Task: estimate the r²SCAN result for La3YAl2O9 in P3m1.
Answer: theoretical minimum direct band gap 3.159 eV